Compound & Theory & Relative energy (starting structure = 0) [eV] \\
\hline
Si: the Si(001) surface with 1 Ge, 4 O and 1 H added, and 1 Si removed, structure e1574b & PBEsol & -5.27 \\